Computed values

Calculations on C8 Si5 Ti3 [P3m1, No. 156] with AM05 (remark: doubtful: it includes the strain energy of another functional's geometry) yield a formation energy of -0.10 eV/atom.